Calculated properties

* KLaTi2O6 in P4/mmm: r2SCAN+rVV10 (remark: doubtful: it includes the strain energy of another functional's geometry) energy relative to the Amm2 order 19.20 meV/atom
* BAl3As4 in Amm2, Pm order: DFT (PBE) (remark: doubtful: it includes the strain energy of another functional's geometry) energy relative to the Amm2 order -0.004 meV/atom